DFT results

crystal & symmetry & theory & remark & result \\
\hline
Hf2RhPt5 & Pbam & r2SCAN & - & ρλ figure of merit along the worst transport axis 22.3 ×10⁻¹⁶ Ω m² \\
monoclinic Sn2Au4Sr3 & C2/m, No. 12 & r2SCAN & metallic, and in good metals electrons carry most of the heat & B/G ratio 2.49; longitudinal speed of sound 3.11 km/s; S-wave velocity V_S 1.59 km/s; average sound velocity 1.78 km/s; Debye temperature 178 K; minimum lattice contribution to the thermal conductivity 0.39 W/(m K) \\